First-principles data

Calculations on a P dopant on a Te site in paratellurite (tellurium(IV) oxide) (1 out of 8) with HSE06 yield a substitution energy of -2.23 eV. Calculations on MoAs2 (molybdenum diarsenide) (#12) with HSE06 yield a density of states within about 0.4 eV of the Fermi level of 0.213 states/eV per atom. With SevenNet-l3i5 (machine-learned potential), we obtain for Co2Cu2Al (#139) (remark: doubtful: it relaxed to a cell whose proportions differ from the given one's by over 8%) an elastic constant C44 of 116.7 GPa, a Poisson's ratio (Hill average) of 0.325, a longitudinal speed of sound in a polycrystal of 5.724 km/s, a transverse speed of sound in a polycrystal of 2.918 km/s and an elastic Debye temperature of 429.4 K. With r2SCAN, we obtain for Mn2CoAl (F-43m) a formation energy of -0.24 eV/atom. Calculations on TaCo5Cu2 (#139) with r2SCAN yield a volume of 11.8 Å³/atom. Calculations on ordered BaSn0.5Ge0.5O3 (#4) with MS2 (remark: doubtful: it includes the strain energy of another functional's geometry) yield a formation energy of -2.34 eV/atom. With r2SCAN, we obtain for a neutral vanadium antisite on the Au site in V5Au (#65) (24-atom simulation cell) a density of states within about 0.4 eV of the Fermi level of 1.021 states/eV per atom. Calculations on the (101) surface of Zr5AlPb2 (I4/mcm) (9.9 Å film) with HSEsol yield a density of states within about 0.2 eV of the Fermi level of 0.747 states/eV per atom. With PBEsol, we obtain for V4SnC2Se(11-20) (#187) (6.2 Å thin film) a density of states within about 0.2 eV of the Fermi level of 0.939 states/eV per atom. With HSE06, we obtain for a film with its surfaces parallel to the (001) planes of ScPdGa (approximately 8 Å thick, with Si on the outermost Ga sites) a calculated band gap of 0.00 eV. Calculations on a neutral vacancy on the Zn sublattice (site 4 of 5) in Sr2Zn7Al (#115) (30 atoms per supercell, pure elements as reference) with LDA (remark: doubtful: it includes the strain energy of another functional's geometry) yield a formation energy of 1.21 eV. With HSE06, we obtain for HgSbAs(11-20) (#160) (9.7 Å thin film) (remark: doubtful: it includes the strain energy of another functional's geometry) a surface energy of 0.03 J/m2. Calculations on a neutral As antisite on the Cu site in BaCuAsS4 (#82) (28 atoms per supercell, pure elements as reference) with PBEsol yield a formation energy of 0.66 eV. With SevenNet-l3i5 (machine-learned potential), we obtain for Ag5Cu3 (#12) (remark: without LO-TO splitting) a highest zone-center phonon frequency of 214 cm-1. Calculations on an Ag dopant on a Hg site in Mg2HgSe3 (#9) (1 out of 6) with r2SCAN yield a lattice constant a of 7.364 Å, a lattice constant b of 12.76 Å, a lattice constant c of 7.376 Å, a mean distance from the doped site to its 4 nearest neighbours of 2.636 Å and a change in volume per atom of -0.476 %. Calculations on Ga4NAsPSb (#5) with PET-MAD-S 1.6 (machine-learned potential) yield an energy of mixing from Ga4NAs2Sb and Ga4NP2Sb in the I-42m structure of 1.053 meV/atom. With r2SCAN+rVV10, we obtain for a neutral vacancy on the Se sublattice (site 1 of 5) in ordered TaWS1.5Se2.5 (#156) (48-atom simulation cell) a density of states within about 0.4 eV of the Fermi level of 0.357 states/eV per atom. Calculations on Tl3SeF (#11) with r2SCAN yield a mean electron effective mass of 0.28 m_e. With HSE06, we obtain for a film with its surfaces parallel to the (001) planes of CrAl12 (approximately 8 Å thick, with Zn on the outermost Al sites) (remark: doubtful) a work function of 4.10 eV. Calculations on a Si dopant on a Te site (3-fold site) in rhombohedral antimony tritelluride (#166) (16.7% Si-doped) with rev-vdW-DF2 yield a calculated gap between filled and empty levels of 0.000 eV. With TM, we obtain for Cs2TaBr4I2 (I4/mmm) a volume of 36.2 Å³/atom. With LDA, we obtain for HfCu2Si2 (I4/mmm) a density of states within about 0.4 eV of the Fermi level of 0.280 states/eV per atom. Calculations on a (001)-oriented surface of HfS2 (hafnium disulphide) (#227) (7.7 Å thin film) with HSE06 yield a surface energy of 0.56 J/m2. Calculations on Cr4Ga(110) (#87) (9.0 Å thin film) with PBEsol yield a density of states within about 0.2 eV of the Fermi level of 0.718 states/eV per atom.